Calculations on the KAuC₂(110) surface (P4/mmm) (d_slab = 6.0 Å) with r²SCAN yield a surface energy of 0.17 J/m2.
Calculations on Ir₅Pt (Cmmm) with vdW-DF-cx yield a density of states N(E) averaged over approximately E_F ± 0.2 eV of 1.025 states/eV per atom.
Calculations on a neutral lead self-interstitial (Pbᵢ) in PbSn₄Te₅ (C2/m) (30-atom supercell, referenced to the pure elements) with r²SCAN yield a ΔE_f of 1.92 eV.
Calculations on HfIrSn (F4̄3m) with PET-OMat-S (machine-learned potential) yield a shear modulus (VRH average) of 19.18 GPa, a Young's modulus (Voigt–Reuss–Hill average) of 54.98 GPa, a C11 of 183.5 GPa, a C12 of 113.5 GPa, a C44 of 12.53 GPa and a Poisson's ratio (Voigt–Reuss–Hill average) of 0.433.